Computed values

compound & symmetry & case & theory & remark & workfunction [eV] \\
\hline
(100)-oriented Cl₃CuRb surface & I4/mcm & 7.0 Å film & DFT-PBEsol & doubtful & 6.34 \\
Se₄SnTa & C2/m & 2D sheet, 1 layer & rVV10 & doubtful & 5.49 \\
(100)-oriented Co₂PdPt surface & P4/nmm & 5.3 Å film & GAM & - & 4.79 \\
Hf5Te4 & I4/m & (110) surface, 7.5 Å film & N12 & - & 3.19 \\
NiAu6Cu5 & Immm & (001) surface, 11.9 Å film & DFT-HSE06 & - & 4.79 \\
FeCo4Ni4 & I4/mmm & (001) surface, 3.5 Å film & DFT-r2SCAN & - & 4.64 \\
(110)-oriented CrIr₅ surface & P4/mmm & 7.6 Å film & DFT-r2SCAN & - & 5.32 \\
(010)-oriented Ni₂P₃Ti₄ surface & Amm2 & 10.7 Å film & r2SCAN+rVV10 & doubtful: the smearing may have much effect on the result & 3.71 \\
(101)-oriented CoGaZr₄ surface & P4/mcc & 8.3 Å film & vdW-DF-C09 & - & 3.20 \\
(100)-oriented MoPt₂ surface & Immm & 9.6 Å film & vdW-DF3-opt1 & - & 4.91 \\
CuLa₂NiO₆ & - & (11-20) thin film, about 11 Å thick, with S for the outermost O & DFT-HSE06 & - & 6.79 \\
(110)-oriented Pd₃Se surface & I-4 & 14.3 Å film & DFT-HSE06 & - & 4.59 \\
(11-20)-oriented N₂Sc₂Zr surface & R-3m & 6.4 Å film & DFT-HSE06 & - & 2.95 \\
(100)-oriented IrMgPtTi surface & I-4m2 & 6.2 Å film & rMS-RPBEl & - & 4.29 \\
(10-10)-oriented CN₂Zr₆ surface & P-31m & 9.8 Å film & DFT-PBEsol & - & 3.10 \\
(100)-oriented As₅ScY₄ surface & I4/m & 9.0 Å film & DFT-PBEsol & - & 4.06 \\
AuBaGa₂ & - & (001) thin film, about 14 Å thick (on the ordered crystal's own axes), with Al for the outermost Ga & DFT-HSE06 & - & 3.57 \\
(110)-oriented Co₃Fe₃Ni surface & I4mm & 6.9 Å film & DFT-r2SCAN & - & 4.43 \\
CrPdAs & Pnma & (001) surface, 3.8 Å film & PBEsol+SOC & - & 4.34 \\
(11-20)-oriented CrFrSe₂ surface & R3m & 5.8 Å film & DFT-PBEsol & - & 2.99 \\
NbMo4Cr & P4/mmm & (110) surface, 8.8 Å film & DFT-HSE06 & - & 4.67 \\
(110)-oriented CuHfRhZn surface & F-43m & 10.9 Å film & DFT-r2SCAN & - & 4.26 \\
(001)-oriented Ca₂GaPd₆ surface & C2/m & 11.7 Å film & DFT (LDA) & - & 5.26 \\
(100)-oriented Ga₃Mn surface & P4₂/mnm & 6.2 Å film & DFT-r2SCAN & doubtful & 4.00 \\